Computed values

- orthorhombic (H₃O)CdCl₃ (Pnma, orthorhombic): r²SCAN+rVV10 mean vibrational wavenumber of the Cd sublattice 94 cm⁻¹, mean vibrational wavenumber of the O sublattice 447 cm⁻¹, mean vibrational wavenumber of the H sublattice 1561 cm⁻¹, mean vibrational wavenumber of the Cl sublattice 154 cm⁻¹
- rhombohedral TlSbTeSe (R3m, rhombohedral): r²SCAN+rVV10 mean vibrational wavenumber of the Tl sublattice 44 cm⁻¹, mean vibrational wavenumber of the Sb sublattice 81 cm⁻¹, mean vibrational wavenumber of the Te sublattice 91 cm⁻¹, mean vibrational wavenumber of the Se sublattice 100 cm⁻¹